Computed values

[HSE06] MnZrGe₂ (P4/nmm): DOS within ~0.4 eV of EF = 0.338 states/eV per atom, spin polarization near the Fermi level = 4.38 %, maximum local spin moment = 4.165 Bohr magnetons
[BEEF-vdW] Zn₂Fe₂OTe₃ (P222₁): DOS within ~0.4 eV of EF = 0.648 states/eV per atom, maximum local spin moment = 2.566 Bohr magnetons
[mBEEF] In₂ZnRh₂ (P4/mbm), neutral v(In) center, supercell size: 30 atoms: DOS within ~0.4 eV of EF = 0.338 states/eV per atom
[r2SCAN+D3(BJ)+SOC] LaAg3Zn2 (P63/mmc): DOS within ~0.4 eV of EF = 0.446 states/eV per atom
[HSE12] Al₄RhIr₂Ca (R3̄m), Ru(Ir) center, Ru doping level: 25%: DOS within ~0.4 eV of EF = 0.166 states/eV per atom
[r2SCAN] Cu₃NiCo₄ (R3̄m): DOS within ~0.4 eV of EF = 0.786 states/eV per atom, spin polarization near the Fermi level = -66.11 %, maximum local spin moment = 1.850 Bohr magnetons
[r2SCAN] Mg₅Sr (P4/mmm), Zr(Sr) center, 1/9 substitution (remark: doubtful): DOS within ~0.4 eV of EF = 0.443 states/eV per atom
[r2SCAN] Ni₄PdCo₂Fe (Pmmm): DOS within ~0.4 eV of EF = 0.784 states/eV per atom, spin polarization near the Fermi level = -65.95 %, maximum local spin moment = 2.954 Bohr magnetons
[MS1] TaNbAl2 (P4/mmm), W substituting for Ta, 1 in 8: DOS within ~0.4 eV of EF = 0.480 states/eV per atom
[HSE06] Ga₂Pt₄Sr (P4₂/mnm): DOS within ~0.4 eV of EF = 0.313 states/eV per atom
[PBEsol] Al₃Zn₂La₂ (P2₁/m), neutral v(La) center (12-fold site), supercell size: 28 atoms: DOS within ~0.4 eV of EF = 0.681 states/eV per atom
[MS-B86bl] ordered TiNbSi₁.₂₅Ge₀.₇₅ (Pm), Pb(Si) center (site 3 of 5), 1/10 substitution: DOS within ~0.4 eV of EF = 0.530 states/eV per atom
[MS-B86bl] Zn₄Cu₄Au (I4/mmm), Hg(Zn) center, 1/12 substitution: DOS within ~0.4 eV of EF = 0.288 states/eV per atom
[PBEsol] Au8Cu6InGa (Cmmm): DOS within ~0.4 eV of EF = 0.303 states/eV per atom
[r2SCAN] pyrite IrO₂, F(O) center, F doping level: 6.25%: DOS within ~0.4 eV of EF = 0.600 states/eV per atom
[BEEF-vdW] Ni₂PtMo (Pnma), neutral v(Ni) center (site 1 of 2), supercell size: 32 atoms: DOS within ~0.4 eV of EF = 0.836 states/eV per atom
[r2SCAN] Zn₆ScY (P4/mmm): DOS within ~0.4 eV of EF = 0.282 states/eV per atom
[optB88-vdW] SrGe2P2 (R-3m), S substituting for P, 1 in 14: DOS within ~0.4 eV of EF = 0.198 states/eV per atom
[HSE06] Mg14MnBi (P-6m2), neutral Mn-on-Mg antisite (next to 10 Mg and 2 Mn), 32-atom cell: DOS within ~0.4 eV of EF = 0.389 states/eV per atom, spin polarization near the Fermi level = -10.18 %, maximum local spin moment = 4.608 Bohr magnetons
[HSE06] ordered Sc₂P₀.₅As₀.₅Bi (P2/m): DOS within ~0.4 eV of EF = 0.198 states/eV per atom
[PBEsol] InCu₄Ca (F4̄3m), neutral In(Cu) center, supercell size: 24 atoms: DOS within ~0.4 eV of EF = 0.318 states/eV per atom
[r2SCAN+D3(BJ)-ATM+SOC] TaTi₅N₆ (C2/m): DOS within ~0.4 eV of EF = 0.427 states/eV per atom
[BEEF-vdW] Ti3Nb3C2N4 (Pm): DOS within ~0.4 eV of EF = 0.403 states/eV per atom
[r2SCAN] TiRu5Si4 (P4/mmm): DOS within ~0.4 eV of EF = 0.230 states/eV per atom
[HSE06] C15 Co₂Ti, Hf(Co) center, 1/16 substitution: DOS within ~0.4 eV of EF = 0.849 states/eV per atom
[r2SCAN] Ag₂P₂O₇ (C2/m), neutral v(O) center (site 2 of 3), supercell size: 33 atoms: DOS within ~0.4 eV of EF = 0.290 states/eV per atom
[PBEsol] A15 PtTi₃, W(Pt) center, 1/8 substitution: DOS within ~0.4 eV of EF = 1.253 states/eV per atom
[r2SCAN+D3(BJ)-ATM+SOC] YCaSeS (R3m), neutral v(Se) center, supercell size: 28 atoms: DOS within ~0.4 eV of EF = 0.372 states/eV per atom
[r2SCAN] CrTi₃N₄ (R3̄m), neutral v(Ti) center (site 2 of 2), supercell size: 32 atoms: DOS within ~0.4 eV of EF = 0.298 states/eV per atom, spin polarization near the Fermi level = -9.74 %, net spin magnetic moment per cell = 10.29 Bohr magnetons, maximum local spin moment = 2.433 Bohr magnetons
[r2SCAN] B2 CuPd (Pm3̄m) (remark: doubtful: the average over energy may be far from the value at the Fermi level itself, and can even change the other way): DOS within ~0.4 eV of EF = 1.086 states/eV per atom
[r2SCAN+SOC] Ca2PtNiN (P4/mmm): DOS within ~0.4 eV of EF = 0.372 states/eV per atom
[PBEsol] AuTi₃N₂ (P6₃/mmc), neutral Ti(Au) center, supercell size: 48 atoms: DOS within ~0.4 eV of EF = 0.594 states/eV per atom